First-principles data

crystal; symmetry; functional; result
LaCo3Si2; P6/mmm; DFT-r2SCAN; "modulus of the cobalt nuclear quadrupole coupling e²Qq/h 25.7 MHz; highest-frequency Co NQR line 5.21 MHz; EFG tensor eigenvalue Vzz for Si -2.66 ×10²¹ V/m²; ηQ(Si) 0.00"
GaSBr7; Pc; r2SCAN+rVV10; "modulus of the sulfur nuclear quadrupole coupling e²Qq/h 22.8 MHz; highest-frequency S NQR line 11.5 MHz"